adsorbate-free Pt(111), one impact of a neutral 4 eV Xe atom, 45° off-normal incidence, aimed along a line 0.92 Å from one top-layer Pt atom and 1.05 Å from another, substrate temperature 0 K, at the instant of maximum force on the projectile by r2SCAN+rVV10 on r2SCAN geometries (remark: not checked against measurements; one trajectory, not a mean) -> potential energy (relative to the slab at rest and the projectile far away) 1.63 eV
bare W(100), one impact of a neutral 8 eV He atom, incident along the normal, on a line that passes 0.70 Å from W at the top and 1.57 Å from W 1.5 Å below the top, slab at 0 K, at the moment of the greatest force on the projectile by r2SCAN+rVV10 on r2SCAN geometries (remark: not checked against measurements; one trajectory, not a mean) -> potential energy (relative to the slab at rest and the projectile far away) 5.95 eV
p(2×2)-reconstructed clean Si(100) with buckled dimers, one impact of a neutral 50 eV Ar atom, incident at 75° from the normal, on a line that passes 1.56 Å from Si at the top and 1.55 Å from Si 0.7 Å below the top, slab at 0 K, at the moment of the greatest force on the projectile by r2SCAN (remark: not checked against measurements; one trajectory, not a mean) -> potential energy (relative to the slab at rest and the projectile far away) 4.23 eV